DFT results

Compound	Symmetry	System	Method	Remark	Result
Al₉RuMo₂	P312, No. 149	-	PET-MAD-S 1.6 (machine-learned potential)	-	elastic stiffness c44 93.68 GPa; ν (Hill average) 0.255; longitudinal sound speed in the polycrystalline material 7.007 km s⁻¹; shear sound speed (polycrystalline) 4.017 km s⁻¹; elastic-constant Debye temperature T_D 540.2 K
Sn₃S₂Se₄	P3m1, No. 156	-1% strain applied along the [0001] axis	r2SCAN+D3(BJ)	-	lowest q = 0 optical phonon frequency ν_opt (minus sign if imaginary) 20.88 cm^-1
Hf₃TiSSe₇	P3m1, No. 156	-	vdW-DF-cx	-	enthalpy of formation -1.40 eV per atom
NiC₂N₂SeS	Cm, No. 8	+1.5% strain applied along the [010] axis	r2SCAN+rVV10	-	lattice parameter a 10.50 angstrom; lattice parameter b 3.744 angstrom; c 6.072 angstrom; mass per unit volume 3.170 g/cc; ⟨d_NN⟩ 1.432 angstrom; minimum distance from N to its nearest neighbors 1.162 angstrom
Al₂YSc₂N₅	R3m, No. 160	(0001) plane strained biaxially by +3%	HISS	-	calculated lowest direct band-gap energy E_dir 3.063 eV; strain energy per atom 31.07 meV atom⁻¹; average in-plane normal stress (+ tensile, − compressive) 14.89 GPa
VTiCSi	P3̄m1, No. 164	-	r²SCAN	-	phonon-induced electrical resistivity parallel to the basal plane at 300 K 15.14 micro-ohm cm; c-axis electron-phonon resistivity at 300 K 38.64 micro-ohm cm; electron-phonon coupling strength λ 0.283; mean free path of electrons at 300 K 8.427 nm
PbInI₂Br	Cm, No. 8	using the InSnI₂Br cell parameters	r²SCAN	-	lowest q = 0 optical phonon frequency ν_opt (minus sign if imaginary) 11.37 cm^-1; average high-frequency dielectric constant 5.948; isotropically averaged refractive index n(λ → ∞) 2.439
AlCu₂Sc₃	P4/mmm, No. 123	-	r²SCAN	-	cell volume per atom 17.8 Å3/atom
ordered Hf₀.₅Zr₀.₅B₂	P6/mmm, No. 191	-	r²SCAN	-	cell volume per atom 10.1 Å3/atom
Sr2SiO4	P21/m	-	r2SCAN+rVV10	-	CBM effective mass 0.46 m_e
Al₄NP₂As	Pm, No. 6	-	r²SCAN	-	cell volume per atom 18.0 Å3/atom
HfTi3N4	Pmm2	-	rSCAN	doubtful: it includes the strain energy of another functional's geometry	enthalpy of formation -1.88 eV per atom